Calculated properties

SiO₂/GaN(11̄00) interface with a nearby nitrogen vacancy, 0.5 Å deep in GaN from interface 1, site coordinated by 3 Ga and 1 Si by TASK (remark: one site in one model; a metastable level in HSE06; includes a wider rearrangement of the stack; the same calculation in HSE06 missed its lab check) -> ε(+2/+1) − E_VBM, GaN 0.94 eV
missing aluminum atom near the interface of Al₀.₂₅Ga₀.₇₅N coherently grown on GaN(0001), 6.1 Å from interface 2 into the Al₀.₂₅Ga₀.₇₅N facing the N-polar (0001̄) face of GaN, bonded to 4 N by HSE06 (remark: one site in one model; a metastable level; the defect moves or rebonds away from this site; a broken-symmetry spin state; this method missed its lab check) -> ε(+2/+1) − E_VBM, GaN 0.94 eV, Ec − E(+2/+1), GaN 2.27 eV, ε(+2/+1) − E_VBM, Al₀.₂₅Ga₀.₇₅N 1.21 eV, Ec − E(+2/+1), Al₀.₂₅Ga₀.₇₅N 2.51 eV
C_Ga near the Si₃N₄/GaN polar-face interfaces, 0.5 Å from the Si₃N₄/Ga-face GaN(0001) interface (interface 1), on the GaN side by TASK (remark: one site in one model; a metastable level in HSE06; the same calculation in HSE06 missed its lab check) -> ε(+1/0) − E_VBM, GaN 2.75 eV